DFT results

At the r2SCAN meta-GGA level, Ti2CuSn (P4/mmm) shows a volume of 16.7 Å³/atom.